DFT results

We ran r2SCAN+rVV10 on orthorhombic lanthanum scandate in #62 and found that its crystallographic density Dx is 5.83 g/cc, its decomposition energy (negative if stable) is -72 meV/atom and its cohesive energy of the solid is 7.28 eV/atom. Experimentally, it has a density of 5.786 g/cm³ (perovskite, from unit-cell volume).

When NaDyCu6O8 in Pm-3 is calculated with r2SCAN+U, the crystallographic density Dx is 6.79 g/cc and the decomposition energy (negative if stable) is 12 meV/atom.

When CrV2Te4 in #8 is calculated with r2SCAN, the crystallographic density Dx is 6.35 g/cc, the decomposition energy (negative if stable) is 2 meV/atom, the cohesive energy of the solid is 3.69 eV/atom and the DOS at the Fermi level is 0.35 per eV per atom.

We ran r2SCAN on CaCrO4 (calcium chromate) in #141 and found that its crystallographic density Dx is 3.17 g/cc, its decomposition energy (negative if stable) is -173 meV/atom and its cohesive energy of the solid is 5.35 eV/atom. Measurements on CaCrO4 (I41/amd) find a density of 3.14 g/cm³ (chromatite).

We ran r2SCAN+rVV10 on DyHCl2 in #11 and found that its crystallographic density Dx is 4.82 g/cc and its decomposition energy (negative if stable) is 111 meV/atom.

When pseudobrookite-type iron dititanate is calculated with r2SCAN, the crystallographic density Dx is 4.20 g/cc, the decomposition energy (negative if stable) is 17 meV/atom and the cohesive energy of the solid is 6.35 eV/atom.

We ran r2SCAN+U on Cs4FeO3 in #2 and found that its crystallographic density Dx is 4.93 g/cc and its decomposition energy (negative if stable) is -10 meV/atom.

We ran r2SCAN on Cu4HfTe4 in #215 and found that its crystallographic density Dx is 7.02 g/cc, its decomposition energy (negative if stable) is 57 meV/atom and its cohesive energy of the solid is 3.79 eV/atom.

We ran r2SCAN on Sr2EuCu3O7 in Pmmm and found that its crystallographic density Dx is 6.39 g/cc, its decomposition energy (negative if stable) is 8 meV/atom, its cohesive energy of the solid is 4.82 eV/atom and its DOS at the Fermi level is 0.20 per eV per atom.

We ran r2SCAN on pyrochlore samarium dititanate and found that its crystallographic density Dx is 6.31 g/cc and its decomposition energy (negative if stable) is 28 meV/atom.

We ran r2SCAN on ScMnSi in P-62m and found that its crystallographic density Dx is 4.30 g/cc, its decomposition energy (negative if stable) is 8 meV/atom, its cohesive energy of the solid is 4.64 eV/atom and its DOS at the Fermi level is 0.56 per eV per atom. As measured, it has a density of 4.44 g/cm³ (Fe2P type, X-ray density, X-ray diffraction).

We ran r2SCAN on Sr2HoSbO6 in #14 and found that its crystallographic density Dx is 6.64 g/cc and its decomposition energy (negative if stable) is -77 meV/atom. As measured, Sr2HoSbO6 (tetragonal) has a density of 6.69 g/cm³.

When Mg3CuGa3 in #12 is calculated with r2SCAN, the crystallographic density Dx is 4.50 g/cc, the decomposition energy (negative if stable) is 30 meV/atom, the cohesive energy of the solid is 2.67 eV/atom and the DOS at the Fermi level is 0.31 per eV per atom.

When Cu2ZnSnTe3Se in #8 is calculated with r2SCAN, the crystallographic density Dx is 5.90 g/cc, the decomposition energy (negative if stable) is 39 meV/atom and the cohesive energy of the solid is 3.05 eV/atom.

When YCu4Zn in #187 is calculated with r2SCAN, the crystallographic density Dx is 7.57 g/cc, the decomposition energy (negative if stable) is 24 meV/atom, the cohesive energy of the solid is 3.75 eV/atom and the DOS at the Fermi level is 0.56 per eV per atom.

We ran r2SCAN on ScHfMo4 in #216 and found that its crystallographic density Dx is 9.35 g/cc, its decomposition energy (negative if stable) is 11 meV/atom, its cohesive energy of the solid is 5.56 eV/atom and its DOS at the Fermi level is 0.72 per eV per atom.